DFT results

Compound & System & Theory & Remark & Result \\
\hline
Zr diffusion in bulk fcc Rh & - & RPBE & the same calculation in r2SCAN missed its lab check & relative energy of substitutional Zr, referenced to the most stable Zr state there 0.00 eV; energy of the Zr–vacancy pair on the Rh lattice sites above the Zr ground-state configuration there 1.56 eV \\
Zr diffusion in bulk bcc Mo & - & DFT (PBEsol) & the same calculation in r2SCAN missed its lab check & relative energy of substitutional Zr, referenced to the most stable Zr state there 0.00 eV; energy of the Zr–vacancy pair on the Mo lattice sites above the Zr ground-state configuration there 2.82 eV \\
Zr diffusion along the coincidence interface of Rh(111) with Ti-terminated TiN(111) & matched at 16:13 surface cells, rotated by 13.9°, TiN strained by -0.4% and -0.4% & DFT (PBEsol) & the same calculation in r2SCAN missed its lab check; an idealized interface & relative energy of substitutional Zr, referenced to the most stable Zr state there 0.00 eV \\